Computed values

As$_3$P$_5$Re$_2$ (P1, #1)
functional: HSE06
average volume per atom: 17.0 Å^3/atom

BeCuGe2As4 (I-42m)
functional: PBEsol+D3(BJ)
remark: doubtful: it includes the strain energy of another functional's geometry
formation enthalpy: 0.02 eV per atom

Bi$_2$BrClO$_2$ (P4mm, #99)
functional: SOGGA
calculated minimum direct band gap: 2.596 eV

AlC$_2$Ti$_2$V (P6$_3$mc, #186)
functional: rev-vdW-DF2
formation enthalpy: -0.77 eV per atom